First-principles data

KCaI2Br (P1), (001) biaxial strain, ε = +1%
functional: DFT (PBEsol)
calculated minimum direct energy gap: 4.073 eV

ordered MgSe0.5Te0.5 (P3m1)
functional: DFT (r2SCAN)
remark: without LO-TO splitting
maximum zone-center phonon frequency (no LO-TO splitting): 296 cm⁻¹

HgPbF6 (R-3)
functional: DFT (PBEsol)
remark: without LO-TO splitting
maximum zone-center phonon frequency (no LO-TO splitting): 493 cm⁻¹

ordered Mg0.5Hg0.25Zn0.25Te0.75Se0.25 (Pm)
functional: DFT-LDA
harmonic average of the effective mass of holes over crystal directions: 0.535 m_0
Voigt–Reuss–Hill shear modulus: 15.68 GPa
isotropic Young's modulus in the Voigt–Reuss–Hill (VRH) scheme: 42.29 GPa
maximum phonon frequency at Γ (simulation cell): 274.6 cm⁻¹
energy relative to the composition-weighted average of Mg2HgZnTe4 and Mg2HgZnSe4 in their Pmm2 forms: 8.010 meV atom⁻¹
isotropic Poisson ratio (VRH): 0.348

LuNbS2O2 (C2)
functional: r2SCAN+D3(BJ)
remark: doubtful: it includes the strain energy of another functional's geometry
formation energy per atom: -2.36 eV/atom

ZnGeO3 (Amm2), +2.4% uniaxial deformation along [010]
functional: r2SCAN+D3(BJ)-ATM
static dielectric constant: 6.6

CaAuInGa (C2/m), at 3 GPa
functional: DFT (PBEsol)
DOS within ~0.2 eV of E_F: 0.308 states/eV per atom

MgAg2SiS4 (I-4)
functional: hybrid DFT (HSE06)
cell volume per atom: 21.9 Å^3/atom

Cr3FeAl4 (P4/mmm)
functional: PET-OMat-S (machine-learned potential)
remark: not the ground state
elastic stiffness coefficient c44: 113.4 GPa
isotropic Poisson ratio (VRH): 0.238
polycrystalline P-wave velocity: 6.769 km/s
aggregate shear-wave velocity V_S: 3.966 km/s
elastic Debye temperature θ_D: 551.4 K

HfTaCu (P4/nmm)
functional: hybrid DFT (HSE06)
remark: doubtful: it includes the strain energy of another functional's geometry
formation energy per atom: 0.09 eV/atom

BePb2SSe2 (P-3m1)
functional: DFT (r2SCAN)
DOS within ~0.2 eV of E_F: 0.039 states/eV per atom

WOF3 (Cmcm)
functional: rVV10
cell volume per atom: 12.9 Å^3/atom